The (Sc_Al–V_Al) defect complex in AlN (aluminum nitride) (charge -2, spin 1/2, about C1 symmetry, nucleus: Al with 4 N at 1.88 to 1.90 Å, 4.6 Å from the atom with the most spin) was studied in DD-PBE0 on HSE06 geometries (remark: the isotropic part lacks core polarization), where its isotropic ²⁷Al hyperfine coupling a equals 5.49 MHz and its axial ²⁷Al hyperfine coupling b (A∥ = a + 2b) equals 1.07 MHz.
Within r2SCAN on HSE06 geometries, the (C_Al–F_O) defect complex in alpha-aluminum oxide (charge +1, spin 1/2, about C1 symmetry, nucleus: Al with 6 O at 1.76 to 2.17 Å, 3.14 Å from the atom with the most spin) (remark: the isotropic part lacks core polarization) is found to have an isotropic ²⁷Al hyperfine coupling a of 14.2 MHz and an axial ²⁷Al hyperfine coupling b (A∥ = a + 2b) of 1.38 MHz.